Simulation summary

1. AuSbSe (C2/m): SCAN (remark: doubtful: it includes the strain energy of another functional's geometry) energy of formation -0.1 eV per atom
2. Nb6 Re1 (No. 148): DFT (PBEsol) volume 17 Å³ per atom
3. V3MoC4 (I4/mmm): r2SCAN meta-GGA bulk modulus 329 GPa
4. As2 B1 Ga2 P1 (No. 44), +1% biaxial strain in the (001) plane: GW (G0W0@r2SCAN) theoretical band gap 1.0 eV